Calculations on the reaction [C4H9O3P]H* + Ru(EtCp)(dmpd) → [C4H9O3P]Ru(EtCp)* + Hdmpd (Ru(EtCp)(dmpd) = (2,4-dimethylpentadienyl)(ethylcyclopentadienyl)ruthenium) at a full inhibitor layer of butylphosphonic acid (bound by BuPO3H2 + OH* → PC4H10O3* + H2O; 0.7 per nm²) on methyl-terminated amorphous SiO2 with residual OH (2.8 Si-CH3 and 1.4 OH per nm²), a model of SiOCH (supercell area of 1.45 nm²) with HSE06-D3(BJ)//r2SCAN+rVV10 (remark: not checked against measurements; one patch of a glass that a learned potential made; the slab may have a lower form; the top may be a constrained point on the way into the layer) yield an apparent activation energy relative to the separated reactants of 0.84 eV.